DFT results

Mn$_2$V$_6$Hf (C2/m) by DFT (PBEsol) => bulk modulus 201 GPa